DFT results

r²SCAN+rVV10 gives perovskite-type BaTiO₃ in which sodium replaces 1 of the barium atoms and niobium replaces 1 of the titanium atoms in 8 formula units (stress-free R3m structure, one SQS configuration) (remark: not checked against measurements) an effective coordination number of Na of 10.0, a largest displacement of Na from its ideal site of 0.34 Å, a mean bond length of Ti of 1.948 Å, a shortest bond of Ti of 1.837 Å, an effective coordination number of Ti of 5.1 and a largest displacement of Ti from its ideal site of 0.20 Å.